Simulation summary

Within HSE06, Mg on Hf's site in monoclinic HfO2 [P21/c] (charge +1, 1 unpaired electron) is found to have a 7th shortest Mg–O interatomic distance of 2.43 angstrom and a bond-stretching force constant k between Mg and its 7th closest O atom of 0.1 eV/Å².